Calculated properties

formula, case, method, remark, result
"a 6-atom Sb cluster on bare Ge(100), with buckled dimers (p(2×2))", unreacted with the surface, r2SCAN+rVV10, this method missed its lab check; may include a change of the surface itself, energy change on going from the flat-lying to the heaped or upright form 0.31 eV
clean m-ZrO2 (001) surface, "etch step *ZrCl2 + HCl(g) → *ZrCl2-Cl + H (on 1 O), where Cl is shared with Zr (HCl splitting its H-Cl bond; once the site has reacted with 2 HCl), simulation box with 1.07 nm² in-plane area", r2SCAN+rVV10, "the surface is metastable, as it has a lower form", bond length d_Zr–Cl in the product for the bond formed in the reaction 2.79 Å